DFT results

Task: estimate the scalar-relativistic ωB97M-V result for an isolated pair of neutral Si and Pb atoms (lowest electronic state found, head-on collision, by centre-of-mass energy) (remark: not checked against measurements).
Answer: closest-approach distance at 300 eV 0.835 Å, closest-approach distance at 1000 eV 0.592 Å and closest-approach distance at 3000 eV 0.4114 Å

Q: What does LAK + Boltzmann transport with a constant mean free path give for B2 ScPd (r2SCAN-optimized geometry) (remark: not checked against measurements)?
A: The orbital magnetoresistance with the field perpendicular to the current (three-axis average, field × mean free path = 100 T nm) is 0.46 %, the orbital magnetoresistance with the field perpendicular to the current (three-axis average, field × mean free path = 1000 T nm) is 14 %, the orbital magnetoresistance with field parallel to current (average of three axes, B times mean free path = 100 T nm) is 0.31 % and the orbital magnetoresistance with field parallel to current (average of three axes, B times mean free path = 1000 T nm) is 8.7 %.

Q: What does LAK with a full core hole on r2SCAN geometries give for an O atom (neighbours Ga at 1.85 Å (which has 4 O), Ga at 1.88 Å (4 O), In at 2.12 Å (5 O); 3.12 Å from the defect) at an O vacancy (charge +2; the missing O was bonded to 1 In and 2 Ga; nearest metals Ga at 2.2 Å, In at 2.6 Å, Ga at 3.0 Å, Zn at 3.4 Å and In at 3.5 Å) in amorphous phase of In-Ga-Zn-O with 1:3:2 cation stoichiometry (broadened by 1 eV, energy scale aligned to the experimental peak of ZnO) (remark: such values missed their lab check; a learned potential made the glass; includes a lasting rearrangement of the glass)?
A: The O K-edge XANES onset energy at σ = 0.25 Mb is 532.22 eV, the normalized first moment of the O K-edge XAS spectrum over 528–548 eV is 538.79 eV, the O K-edge XAS peak position (1st of 4 peaks) is 535.3 eV, the O K-edge XAS peak position (peak 2 of 4) is 537.1 eV, the photon energy at the 3rd of 4 O K-edge absorption maxima is 539.4 eV and the X-ray absorption peak energy Ep (O K edge, 4th of 4 peaks) is 544.9 eV.

Task: estimate the HSE06 result for Re on Si's site in Si2ON2 [Cmc21] (remark: spin-orbit coupling matters here, and is left out; less sure for a partly filled d or f shell; the host's gap may be too narrow).
Answer: charge-state transition level (2−/1−) referenced to the VBM 4.74 eV, charge-state transition level (2−/1−) under the CBM 1.86 eV, charge-state transition level (3−/2−) referenced to the VBM 5.57 eV and charge-state transition level (3−/2−) under the CBM 1.02 eV

Task: estimate the HSE06-D3(BJ)//r2SCAN+rVV10 result for the reaction In(CH3)3(g) → In(CH3)2* + CH3* (dissociative adsorption; In(CH3)2 goes to the As atom and CH3 to the Ga atom) at the two atoms of one dimer (bare Ga and bare As) on clean (001) surface of GaAs in the c(4×4)α reconstruction (central dimer of the block, 1.28 nm² surface cell) (remark: not checked against measurements).
Answer: E_rxn (product vs. separated reactants) -2.08 eV

Q: What does r2SCAN give for a Zn atom (neighbours O at 1.92 and 2.00 Å; nearest metal Zn at 2.74 Å; 1.84 Å from the defect) with the most spin in its sphere at an O vacancy (charge +1; the missing O was bonded to 1 Ga and 2 Zn; nearest metals Zn at 1.8 Å, Zn at 2.6 Å, Ga at 3.5 Å, Zn at 3.6 Å and Zn at 3.6 Å) in InGaZnO4 in the amorphous phase (remark: not checked against measurements; a learned potential made the glass; it may ionize in a larger cell; the isotropic part lacks core polarization; this form is never the stable one in HSE06)?
A: The ⁶⁷Zn isotropic hyperfine parameter A_iso is 721 MHz, the principal ⁶⁷Zn hyperfine coupling constant of smallest magnitude is 712 MHz, the ⁶⁷Zn hyperfine tensor eigenvalue of second-largest magnitude is 713 MHz and the largest-magnitude principal component of the zinc-67 hyperfine interaction is 739 MHz.

Q: What does LAK on r2SCAN geometries give for an In atom (with a share of the trapped electrons; neighbours O at 2.07, 2.17 and 2.32 Å; nearest metal Zn at 2.65 Å; 2.45 Å from the defect) at interstitial H (charge -1; as a hydroxyl; nearest metals In at 2.4 Å, In at 2.5 Å, In at 2.6 Å, In at 2.9 Å and In at 3.1 Å) in amorphous phase of In-Ga-Zn-O with 10:1:1 cation stoichiometry (remark: such values missed their lab check, which had only other elements; a learned potential made the glass; it may ionize in a larger cell; metals trap two of the electrons, and in HSE06 such forms are almost never as stable as charge +1)?
A: The ¹¹⁵In NMR quadrupolar coupling parameter C_Q is 306 MHz and the EFG asymmetry parameter η is 0.82.

Q: What does r2SCAN give for a germanium substitutional in Mo (remark: the same calculation in PBEsol missed its lab check)?
A: The triply degenerate eigenvalue of the elastic dipole tensor (> 0 for dilatation of the crystal) is -2.8 eV.

Q: What does r2SCAN+rVV10//rev-vdW-DF2 give for the reaction Ta(CH3CH(CH2)CH3)(CH3)3Cl* + H* → Ta(CH3)3Cl* + CH3CH(CH3)CH3* on Al-terminated Al3Ta(110) (remark: the same calculation in rev-vdW-DF2 missed its lab check; a lower minimum lies just before the saddle)?
A: The activation energy relative to the separately adsorbed reactants is 0.62 eV.

Q: What does ωB97M-V//ωB97X-D3(BJ) give for the gas-phase dissociative ionization e⁻ + TaH2Cl → TaH2 + Cl⁺ + 2 e⁻ (remark: not checked against measurements; a ground state's spin is unsure)?
A: The thermochemical reaction threshold ΔE(0 K) is 18.26 eV.

Task: estimate the HSE06 on r2SCAN+rVV10 geometries result for w-AlN:Sc with Sc at 25% of cation sites ((0001)-oriented film at +1% biaxial strain, single Al36Sc12N48 special quasirandom structure) (remark: this method missed its lab check).
Answer: calculated band gap (counting any defect levels) 4.6 eV

Task: estimate the PBEsol ΔSCF on r2SCAN geometries result for a Ti atom (bonded to 3 O at 2.00 to 2.22 Å and 3 N at 2.06 to 2.07 Å; in the electrode's outer plane that the polarization points towards) in a stack of TiN(111)/o-Hf0.5Zr0.5O2/TiN(111) capacitor (remark: atoms' shifts narrowly missed their lab check; one small model of the interface; the stack's own moments are left out).
Answer: Ti 2p3/2 BE (vs. EF, calibrated to one measured line) 455.50 eV, Ti 2p core-level shift relative to the mean binding energy inside the electrode -0.06 eV, initial-state contribution to the Ti 2p core-level shift relative to the mean line inside the electrode 0.01 eV and Ti 2p BE shift due to final-state effects, relative to the mean BE inside the electrode -0.07 eV

Task: estimate the r2SCAN+rVV10 result for rock-salt MgO with 1 Be for Mg in 16 formula units ((001) film at +1% biaxial strain, space group Cm, pseudocubic axes a ≤ b) (remark: not checked against measurements; includes local shifts around the defects).
Answer: average Mg polar off-centering along a 0.019 Å, site-averaged Mg polar displacement δb 0.019 Å, average Mg polar off-centering along c 0.016 Å and ionic polarization calculated from formal charges 11.9 μC/cm2

Task: estimate the r2SCAN-D4//ωB97X-D3(BJ) result for the gas-phase dissociative electron attachment e⁻ + SnEt2Cl2 → SnEtCl2⁻ + C2H5 (remark: not checked against measurements).
Answer: thermochemical reaction threshold ΔE(0 K) -0.57 eV

Q: What does transition-state theory with Eckart tunneling on PW6B95-D3(BJ)//ωB97X-D3(BJ) give for the gas-phase addition reaction Rh[MeC(NMe)2](CO)2 + SiH4 → RhH[MeC(NMe)2](SiH3)(CO)2 (Me-amd: N,N'-dimethylacetamidinate) (remark: the same calculation in ωB97M-V missed its lab check on rates; may be far slower at low pressure)?
A: The common logarithm of the high-pressure limiting rate coefficient in cm³ molecule⁻¹ s⁻¹ at 100 °C is -20.9, the common logarithm of the high-pressure limiting rate coefficient in cm³ molecule⁻¹ s⁻¹ at 200 °C is -19.3, the common logarithm of the high-pressure limiting rate coefficient in cm³ molecule⁻¹ s⁻¹ at 300 °C is -18.3 and the common logarithm of the high-pressure limiting rate coefficient in cm³ molecule⁻¹ s⁻¹ at 400 °C is -17.6.

Q: What does HSE06 give for D022 HfGa3 (r2SCAN-optimized geometry)?
A: The ⟨vF⟩ is 10.5 ×10⁵ m/s.

Task: estimate the r2SCAN result for a nitrogen interstitial defect in monoclinic ZrO2 [P21/c, No. 14] (charge +3, atom: Zr with 7 O at 2.00 to 2.34 Å and 1 N at 2.70 Å, 2.7 Å from the defect).
Answer: QTAIM atomic charge of Zr in the ground state 2.60 e and change in Zr Bader charge relative to the perfect crystal -0.06 e

Task: estimate the transition-state theory on HSE06-D3(BJ)//r2SCAN+rVV10 result for the reaction Si2H6 → SiH2(SiH3)* + H* on amorphous Al2O3 surface bearing 7.2 OH groups per nm² (10 Pa gas pressure, 1.11 nm² cell) (remark: r2SCAN+rVV10 missed its lab check on sticking probabilities; a lower path may exist; includes a surface proton's move; one patch of a glass that a learned potential made; the saddle may be that of another motion; the slab has a lower form; with estimated vibrations).
Answer: log10[k(250 °C)/s⁻¹] for the adsorbed precursor state reacting -1.3

Q: What does one-shot HSE06 on r2SCAN+rVV10 orbitals and geometries give for a substrate-free HfO2 film 5 cation layers thick, cut parallel to the (111) plane of the monoclinic P21/c crystal (1 × (2 N replacing 3 O) per surface in a 49 Å² cell) (remark: not checked against measurements; the k-mesh can miss a band edge)?
A: The bulk-referenced electron affinity (average of the two surfaces) is 1.63 eV.

Task: estimate the HSE06 result for O in place of N in the a-Al2O3 stack between TiN(001) electrodes, with an added 5.2 O/nm² (outermost electrode layer at interface 1, site coordinated by 5 Ti, 8.6×10¹³ cm⁻²) (remark: one site in one model; only its sign was checked against measurements).
Answer: shift of the metal/oxide barrier for electrons (positive toward higher effective work function) -0.07 eV

Task: estimate the ωB97M-V//ωB97X-D3(BJ) result for gaseous RuOI2 (name: diiodooxoruthenium) (remark: not checked against measurements; a ground state's spin is unsure).
Answer: VIE 9.04 eV, adiabatic ionization energy 9.05 eV and adiabatic electron affinity 3.31 eV

Q: What does r2SCAN+rVV10 give for La-substituted polar orthorhombic Hf0.5Zr0.5O2 with La on 6.25% of cation sites and 1.56% of the O sites vacant to compensate it (single-domain (111) epitaxial film at -3% in-plane biaxial strain, single Hf15Zr15La2O63 SQS, 1 ∥ long axis, 3 ∥ polarization defined relative to the fluorite phase) (remark: not checked against measurements)?
A: The effective piezoelectric coefficient d33,f of a clamped film along the film normal is -8.50 pm/V.

Task: estimate the r2SCAN+rVV10 result for the reaction C3H9Si* + H2 → C3H10Si + H* at a full inhibitor layer of (dimethylamino)trimethylsilane (bound by SiMe3(NMe2) + H* → SiC3H9* + C2H7N; 2.7 per nm²) on amorphous MoO3 with 4.1 OH per nm² (a model of molybdenum's native oxide) (1.46 nm² cell) (remark: one patch of a glass that a learned potential made).
Answer: length of the new H-O bond in the product 0.96 Å

Task: estimate the RPBE//rev-vdW-DF2 result for the CHCHCHC* + O* → CCHCHC* + OH* step on the (111) surface of Rh.
Answer: activation energy relative to the separately adsorbed reactants 1.38 eV

Task: estimate the LAK on r2SCAN geometries result for an O atom (bonded to 3 In and 1 Ga; 3.48 Å from the defect) at interstitial H (charge -1; as a hydroxyl; nearest metals Zn at 2.2 Å, In at 2.5 Å, In at 2.7 Å, Ga at 3.3 Å and Ga at 3.3 Å) in amorphous phase of In-Ga-Zn-O with 3:1:2 cation stoichiometry (remark: such values missed their lab check; a learned potential made the glass; the structure isn't a minimum in HSE06; it may ionize in a larger cell; metals trap two of the electrons, and in HSE06 such forms are almost never as stable as charge +1; includes a lasting rearrangement of the glass).
Answer: oxygen-17 quadrupolar coupling C_Q -3.19 MHz

Q: What does rev-vdW-DF2 give for Sb on S's site in free-standing monolayer 1T-SnS2 (remark: the same atoms are lower as another defect; such values missed their lab check)?
A: The charge-state transition level (1+/2+) referenced to the VBM is -0.20 eV, the charge-state transition level (1+/2+) under the CBM is 1.68 eV, the ε(+2/+1) − E_vac is -7.14 eV, the charge-state transition level (0/1+) referenced to the VBM is 0.80 eV, the charge-state transition level (0/1+) under the CBM is 0.69 eV and the ε(+1/0) − E_vac is -6.15 eV.

Task: estimate the r2SCAN result for the Σ17(334)[1-10] STGB in bcc Fe (remark: not checked against measurements; r2SCAN probably overstates its magnetism).
Answer: ideal fracture energy referenced to plain, relaxed crystal surfaces 4.07 J/m^2

Q: What does r2SCAN give for a Ga atom (bonded to 4 O; 2.43 Å from the defect) at interstitial H (charge +1; as a hydroxyl; nearest metals Zn at 2.3 Å, Ga at 2.4 Å, Zn at 2.9 Å, Zn at 3.0 Å and In at 3.0 Å) in amorphous phase of In-Ga-Zn-O with 2:1:1 cation stoichiometry (remark: such values missed their lab check; a learned potential made the glass; the structure isn't a minimum in HSE06; the sign means little, as η is near 1)?
A: The ⁷¹Ga quadrupole coupling C_Q (eQV_zz/h) is -10.1 MHz and the EFG asymmetry parameter η is 1.

Task: estimate the PBEsol on HSE06 geometries result for gallium-site cobalt in Ga1 N1 (charge 0, spin 2, about Cs symmetry, nucleus: N with 1 Co at 1.94 Å and 3 Ga at 1.94 to 1.96 Å, 1.94 Å from the atom with the most spin) (remark: not a gapped ground state in this method).
Answer: ¹⁴N Fermi contact hyperfine constant 5.76 MHz, dipolar hyperfine coupling T of ¹⁴N (A∥ = A_iso + 2T) 1.49 MHz, ¹⁴N nuclear quadrupole coupling constant -0.42 MHz and spin-up minus spin-down electron count in the atom's Voronoi cell 0.225 electrons

Q: What does r2SCAN+rVV10//rev-vdW-DF2 give for splitting of AlH(N(CH3)2)* into AlH* and N(CH3)2* on the Al/Ni termination of NiAl(110) (remark: this method puts whole depositions too far uphill)?
A: The energy change of the surface reaction, each species adsorbed on its own is 0.83 eV.

Q: What does LDA give for wurtzite-type GaN with calcium substituted on 16.7% and silicon on 16.7% of the cation sites ((0001)-oriented film at +2% biaxial strain, single Ga32Ca8Si8N48 special quasirandom structure) (remark: not checked against measurements)?
A: The thickness-mode electromechanical coupling coefficient kt² is 5.2 %.

Q: What does HSE06 give for silicon-site carbon paired with a copper interstitial defect in quartz (SiO2) [P3221, No. 154] (lowest-energy configuration for each charge state) (remark: the supercell may bias an open shell's anisotropy; it may have changed its form; not checked against measurements)?
A: The thermodynamic transition level ε(+2/+1) relative to the valence band maximum under +2% biaxial strain in the (001) plane is 2.174 eV.